Calculated properties

formula  symmetry  theory  result
Na3SeF  P4/mbm  the study of doping limits (r2SCAN, against HSE06's band edges)  EF − EV at the p-type doping limit -0.09 eV; upper limit of the Fermi level under n-type doping, measured down from the CBM 0.12 eV; max(n-type doping limit below CBM, p-type doping limit above VBM) 0.12 eV
LaRu2Si2  I4/mmm  r2SCAN meta-GGA  rms group velocity of electrons at the Fermi energy 5.73 10⁵ m/s; ħω_p,a 3.37 eV; Drude plasma frequency for E ∥ b 3.37 eV; plasma frequency along the c axis 5.50 eV